Simulation summary

SbAs2P [Pm] | r2SCAN+rVV10 | states at Fermi level with spin-orbit coupling: 0.10 per eV per atom
BaSrPtGa [R3m, #160] | r2SCAN+rVV10 | states at Fermi level with spin-orbit coupling: 1.00 per eV per atom